indium(III) phosphide, Sn$_\text{In}$-C$_\text{P}$, charge 0, C3v symmetry, local vibrational mode: the 2nd highest of 2, 2-fold degenerate by HSE06 at r2SCAN's lattice → ω$_{harm}$ (64-site cell, 1 k-point) 521 cm⁻¹
otherwise H-saturated Si(111) surface, gain peak (mostly the symmetric Si-H stretch of SiH2 bonded to Cl and Si) in the infrared difference spectrum (after less before, reacting groups only, field normal to the surface, 20 cm-1 line width) of the step SiH2Cl2(g) → SiH2Cl* + Cl* (at two neighbouring top atoms (bare Si and bare Si)), 1.2 nm² cell by r2SCAN+rVV10 (remark: the product may have lower forms) → harmonic frequency 2206 cm⁻¹
monoclinic zirconium oxide, Si$_\text{Zr}$-C$_\text{O}$, charge +3, at a 3-fold site of O, C1 symmetry, local vibrational mode: the 3rd highest of 3 by DFT-r2SCAN (remark: its lab check passed, but had no case like this; may lie within the host's longitudinal optical band) → harmonic vibrational frequency 820 cm⁻¹, harmonic LVM frequency (defect carbon as ¹³C instead of ¹²C) 818 cm⁻¹
hydroxylated α-cristobalite SiO$_{2}$(101) (single silanols, 4.9 OH/nm²), band of the torsion of OH bonded to Si (one mode per cell) at the reacting site before the step Zn-O-H* + Hf(NMe2)4 → Zn-O-Hf(NMe2)3* + HNMe2 (earlier: ZnMe2 binds at O-H and loses Me as CH4, then H2O replaces the grafted group's Me with OH, releasing CH4), 1.6 nm² cell by DFT-PBEsol (remark: such values missed their lab check in r2SCAN+rVV10) → harmonic frequency 1020 cm⁻¹